{"formula": "diffusion of the pair of substitutional In and a vacancy on Al sites along the Σ5 (310)[001] symmetric tilt grain boundary in L12 Al3Sc", "xc": "RPBE", "remark": "not checked against measurements", "ΔE_seg (reference: same defect in bulk Al3Sc, negative = segregation favored) [eV]": -1.15}